First-principles data

- SbNS2Cl6 (space group Immm): HSE06+D3 theoretical band gap 2.97 eV
- FeSi2 (space group Cmce), -3% biaxial strain in the (010) plane, other dimensions held: GLLB-SC theoretical band gap 1.42 eV; vs experiment: unstrained FeSi2 (β, Cmce): band gap = 0.85 eV (direct)
- monoclinic VTeS (space group P2/m), spins ferromagnetic: rVV10 theoretical band gap 0.00 eV
- ordered In$_{0.75}$Ga$_{0.25}$Te, free-standing 2D crystal, +1.5% uniaxial strain along a shortest lattice vector, other dimensions held: DFT-LDA theoretical band gap 1.07 eV